Computed values

PtCu6 (R-3m) by PBEsol (remark: without LO-TO splitting) -> maximum zone-center phonon frequency (no LO-TO splitting) 240 1/cm
Y2Pt6Al (C2/m) by PBEsol (remark: without LO-TO splitting) -> maximum zone-center phonon frequency (no LO-TO splitting) 438 1/cm